DFT results

Cr at the symmetric [12̄10] tilt grain boundary with (202̄1) boundary plane in hcp Ru, Γ = 1/0.72 atoms/nm²; RPBE (remark: the same calculation in r2SCAN missed its lab check); lowest segregation energy, referenced to a substitutional site in bulk Ru (negative values favour segregation) 0.01 eV
Ni at the coincidence boundary between Ru (0001) and trigonal α-quartz SiO₂ (0001) terminated by O, substituting on the most compressed Ru site, one solute atom per 0.82 nm², matched at 13:4 surface cells, rotated by 13.9°, SiO₂ strained by -0.9% and -0.9%; DFT-r2SCAN (remark: not checked against measurements; an idealized interface, with no sites tried inside the SiO2); dopant or impurity segregation energy, bulk Ru substitutional site as zero (negative if trapped) -0.38 eV
F at the coincidence interface of Ru(0001) with TiN(001), one solute atom per 1.01 nm², matched at 16:11 surface cells, rotated by 4.3°, TiN strained by 3.1% and -0.2%; DFT-PBEsol (remark: not checked against measurements; an idealized interface, with no sites tried inside the TiN); lowest segregation energy, referenced to a substitutional site in bulk Ru (negative values favour segregation) -3.58 eV